We ran r2SCAN+D3(BJ) on Cu1 S3 Sn1 in #148 (uniaxially strained by -1.5% along [0001]) and found that its theoretical energy band gap is 0.00 eV. We ran mBEEF on Hf2 N3 Y1 in #164 (uniaxially strained by +1% along [0001]) and found that its cell volume per atom is 12.3 A^3/atom. When Sc2 Te1 in #194 is calculated with DFT (PBEsol) (remark: doubtful), the basal-plane resistivity due to electron-phonon scattering at 300 K is 118.1 uOhm cm, the phonon-induced electrical resistivity in the c direction at 300 K is 128.5 uOhm cm, the electron-phonon mass enhancement parameter λ is 0.610 and the electronic mean free path ℓ at 300 K is 1.475 nm. When Ba2Ca2ZnCdS6 in Amm2 is calculated with r2SCAN meta-GGA, the theoretical energy band gap is 2.62 eV.